wurtzite AlN co-doped with Zn (16.7% of cation sites) and Hf (16.7% of cation sites), (0001) growth plane, 0% biaxial strain, disorder represented by a single quasi-random Al₃₂Zn₈Hf₈N₄₈ supercell / r2SCAN+rVV10 (remark: the same calculation in HSE06 missed its lab check) / calculated band gap (counting any defect levels): 2.39 eV
w-Ga₀.₇₅Sc₀.₂₅N:La with La at 4.17% of cation sites, zero stress, single Ga₃₄Sc₁₂La₂N₄₈ SQS, homogeneous polarization switching via the nonpolar h-BN-like phase / HSE06 on r2SCAN+rVV10 geometries / calculated band gap (at the transition state): 2.50 eV
(Sr, F) co-doped anatase TiO₂ (1 Sr_Ti + 2 F_O in 16 f.u.), minimum-energy configuration among those examined, no residual stress, sp. gr. P4̄m2 / PBEsol (remark: not checked against measurements) / calculated band gap: 2.14 eV
HfO₂ with the monoclinic P21/c structure and 6.25% cationic substitution by Ti, film constrained in plane to the (111) net of the polar phase, biaxially strained by +1%, own lowest-energy orientation, alloy modeled by one Hf₃₀Ti₂O₆₄ SQS / r²SCAN (remark: not checked against measurements; the monoclinic phase is strongly distorted) / calculated band gap (counting any defect levels): 3.71 eV
antipolar orthorhombic (Pbca) Hf0.5Zr0.5O2 with Ba on 3.12% of the cation sites and compensating vacancies on 1.56% of the O sites, stress-free, one quasi-random Zr16Hf15BaO63 cell / HSE06 on r2SCAN+rVV10 geometries (remark: not checked against measurements) / calculated band gap (counting any defect levels): 5.56 eV
a (111) superlattice of perovskite SrTiO3 and CaTiO3, 1 and 1 cation planes in turn, stress-free, space group Pmn21 / HSE06 on r2SCAN+rVV10 geometries (remark: not checked against measurements) / calculated band gap: 3.80 eV
monoclinic Hf₀.₅Zr₀.₅O₂, space group P21/c, with Ca on 6.25% and Nb on 12.5% of cation sites, stress-free, Hf₁₃Zr₁₃Nb₄Ca₂O₆₄ SQS supercell, one configuration / HSE06 (remark: not checked against measurements) / calculated band gap (counting any defect levels): 4.62 eV
layered hexagonal (held flat) AlN with Sc on 25% of the cation sites, clamped to the wurtzite phase's (0001) plane at +1% biaxial strain, one quasi-random Al36Sc12N48 cell / LDA (remark: the same calculation in HSE06 missed its lab check) / calculated band gap (counting any defect levels): 1.54 eV
ZrO₂ in the polar orthorhombic phase (space group Pca2_1, No. 29) with uncompensated V_O on 3.12% of O sites, (111) epilayer, biaxial strain ε_∥ = 0%, cell contents Zr₃₂O₆₂ / HSE06 on r2SCAN+rVV10 geometries (remark: not checked against measurements) / calculated band gap (counting any defect levels): 2.22 eV
antipolar orthorhombic Pbca Hf₀.₅Zr₀.₅O₂, film constrained in plane to the (111) net of the polar phase, biaxially strained by -1%, own lowest-energy orientation, alloy modeled by one Hf₁₆Zr₁₆O₆₄ SQS / HSE06 on r2SCAN+rVV10 geometries (remark: not checked against measurements) / calculated band gap: 5.70 eV
Y/Ta co-doped orthorhombic Pbcn Hf₀.₅Zr₀.₅O₂ with 12.5% Y and 12.5% Ta on the cation sites, stress-free, Hf₁₂Zr₁₂Y₄Ta₄O₆₄ SQS supercell, one configuration / HSE06 on r2SCAN+rVV10 geometries (remark: not checked against measurements) / calculated band gap (counting any defect levels): 5.79 eV
polar orthorhombic (Pca21) HfO2 with Ce on 25% of the cation sites, stress-free, one quasi-random Hf24Ce8O64 cell, uniform polarization reversal through the tetragonal structure / HSE06 on r2SCAN+rVV10 geometries (remark: the tetragonal structure is distorted) / calculated band gap (at the transition state): 3.80 eV
polar orthorhombic (Pca21) HfO2 with Ca on 3.12% of the cation sites and compensating vacancies on 1.56% of the O sites, (111) film at +3% biaxial strain, one quasi-random Hf31CaO63 cell / r²SCAN (remark: not checked against measurements) / calculated band gap (counting any defect levels): 4.22 eV
cell of 16 MgO formula units in the NaCl structure with 4 Ca substituting for Mg, SQS, no configurational averaging, zero stress, space group: P1 / DD-PBE0 on r2SCAN+rVV10 geometries (remark: not checked against measurements) / calculated band gap: 7.16 eV
wurtzite Al₀.₆₇Sc₀.₃₃N alloyed with Mg at 2.08% of the metal sites and O at 2.08% of the non-metal sites, stress-free, Al₃₁Sc₁₆MgN₄₇O SQS supercell, one configuration / HSE06 (remark: this method missed its lab check) / calculated band gap (counting any defect levels): 4.66 eV
Ba-alloyed SrTiO₃ perovskite with 1 Ba on the Sr sublattice per 4 formula units, (001) film at +3% biaxial strain, space group Pmm2 / HSE06 on r2SCAN+rVV10 geometries (remark: not checked against measurements; for one orientation of the dopants; its symmetry isn't settled) / calculated band gap: 3.80 eV
rock salt GaN with Sb on 8.33% of the cation sites, stress-free, one quasi-random Ga44Sb4N48 cell / HSE06 on r2SCAN+rVV10 geometries (remark: this method missed its lab check; a structure has almost no gap, so the k-mesh may be too coarse) / calculated band gap (counting any defect levels): 0.36 eV
layered hexagonal (held flat) AlN with Sc on 25% of the cation sites, stress-free, one quasi-random Al36Sc12N48 cell / PBEsol (remark: the same calculation in HSE06 missed its lab check) / calculated band gap (counting any defect levels): 1.81 eV
polar orthorhombic (Pca21) HfO2 with La on 12.5% of the cation sites and W on 6.25% of the cation sites, stress-free, one quasi-random Hf26La4W2O64 cell, uniform polarization reversal with oxygen crossing the cation planes, through Pbcm / HSE06 on r2SCAN+rVV10 geometries / calculated band gap (at the transition state): 3.58 eV
AbA CaC configuration of single-layer MoSSe atop single-layer MoSe₂ with the Se face of the Se-Mo-S sandwich in contact, site letters run upward, cations lowercase and anions uppercase, layers constrained to equal in-plane lattice constants / r2SCAN+rVV10 (remark: not checked against measurements) / calculated band gap: 1.30 eV
wurtzite GaN co-doped with Be (8.33% of cation sites) and Si (8.33% of cation sites), stress-free, Ga₄₀Be₄Si₄N₄₈ SQS supercell, one configuration / HSE06 (remark: this method missed its lab check) / calculated band gap (counting any defect levels): 3.31 eV
rock-salt AlN co-doped with 4.17 at.% Mg and 2.08 at.% Ta (cation basis), stress-free, Al₄₅Mg₂TaN₄₈ SQS supercell, one configuration / HSE06 on r2SCAN+rVV10 geometries (remark: this method missed its lab check) / calculated band gap (counting any defect levels): 3.36 eV
wurtzite ZnO with Mg on 16.7% of the cation sites, stress-free, one quasi-random Zn40Mg8O48 cell / HSE06 on r2SCAN+rVV10 geometries (remark: this method missed its lab check) / calculated band gap (counting any defect levels): 2.96 eV
antipolar orthorhombic Pbca HfO₂, epitaxially strained to the (011) plane of the polar phase at +3% biaxial strain, in its own lowest-energy orientation / HSE06 on r2SCAN+rVV10 geometries (remark: not checked against measurements) / calculated band gap: 5.89 eV
monoclinic P21/c phase of ZrO₂ with 6.25% uncompensated vacancies on the O sublattice, variable-cell relaxation to zero stress, Zr₃₂O₆₀ supercell / HSE06 on r2SCAN+rVV10 geometries (remark: not checked against measurements) / calculated band gap (counting any defect levels): 1.36 eV
antipolar orthorhombic ZrO₂ (Pbca) with 3.12% of the cations replaced by Ga and 1.56% of the anions by F, stress-free, Zr₃₁GaO₆₃F SQS supercell, one configuration / r2SCAN+rVV10 (remark: not checked against measurements) / calculated band gap (counting any defect levels): 4.30 eV
wurtzite AlN, 180° domain wall, (213̄0) wall plane, IDB* inversion domain boundary, kinks every 2½ unit cells, wall step by motion of these kinks, biaxial strain of -4% normal to the c axis / HSE06 on r2SCAN+rVV10 geometries (remark: not checked against measurements; small changes of the gap are unreliable) / calculated band gap (of a single domain, on the supercell's k-mesh): 6.09 eV / calculated band gap (with the walls, on the supercell's k-mesh): 6.15 eV / VBM shift relative to a single domain: -0.05 eV / conduction band edge relative to a single domain's: 0.01 eV
layered hexagonal (held flat) GaN with Er on 50% of the cation sites, stress-free, one quasi-random Ga24Er24N48 cell / HSE06 on r2SCAN+rVV10 geometries (remark: this method missed its lab check; 4f levels left out) / calculated band gap (counting any defect levels): 2.14 eV
the 180° domain wall on (11-20) in wurtzite CuI, the armchair inversion boundary / HSE06 on r2SCAN+rVV10 geometries (remark: not checked against measurements; small changes of the gap are unreliable) / calculated band gap (of a single domain, on the supercell's k-mesh): 2.63 eV / calculated band gap (with the walls, on the supercell's k-mesh): 2.58 eV / VBM shift relative to a single domain: -0.04 eV / conduction band edge relative to a single domain's: -0.10 eV
Pca2₁ HfO₂ with 6.25% Al on cation sites, compensated by vacancies on 1.56% of O sites, film orientation (111), biaxial strain 0%, one Hf₃₀Al₂O₆₃ SQS, switching path: uniform, via tetragonal / HSE06 on r2SCAN+rVV10 geometries (remark: the tetragonal structure is distorted) / calculated band gap (at the transition state): 5.43 eV
polar orthorhombic (Pca21) HfO2 with La on 3.12% of the cation sites, Al on 3.12% of the cation sites and compensating vacancies on 1.56% of the O sites, stress-free, one quasi-random Hf30LaAlO63 cell, uniform polarization reversal with the polar and spacer layers swapping roles / HSE06 on r2SCAN+rVV10 geometries (remark: another path to the same state is lower) / calculated band gap (at the transition state): 5.06 eV
w-Al₀.₆₇Sc₀.₃₃N:B with B at 16.7% of cation sites, (0001) growth plane, -3% biaxial strain, disorder represented by a single quasi-random Al₂₄Sc₁₆B₈N₄₈ supercell / HSE06 on r2SCAN+rVV10 geometries (remark: this method missed its lab check) / calculated band gap (counting any defect levels): 3.45 eV